DFT results

Calculations on Ga<sub>2</sub>S<sub>3</sub> [Imm2, No. 44] with an optimally tuned hybrid (PBE-based, with a spin-orbit correction) yield a calculated E<sub>g</sub>,dir − E<sub>g</sub>,fund (OT hybrid functional) of 0.13 eV.
With an optimally tuned hybrid (PBE-based), we obtain for MgSi<sub>2</sub>O<sub>5</sub> [Pbcn, No. 60] a calculated E<sub>g</sub>,dir − E<sub>g</sub>,fund (OT hybrid functional) of 0.00 eV, a tuned short-range Fock exchange fraction α of 38.0 % and a spread of the Wannier function used for tuning of 0.81 Å².
With an optimally tuned hybrid (PBE-based, with a spin-orbit correction), we obtain for CaMg<sub>2</sub>Zr<sub>3</sub>N<sub>6</sub> [P-3m1, No. 164] a calculated E<sub>g</sub>,dir − E<sub>g</sub>,fund (OT hybrid functional) of 0.68 eV.
Calculations on SrAu2SnS4 [C2221] with an optimally tuned hybrid (PBE-based, with a spin-orbit correction) yield a calculated E<sub>g</sub>,dir − E<sub>g</sub>,fund (OT hybrid functional) of 0.42 eV.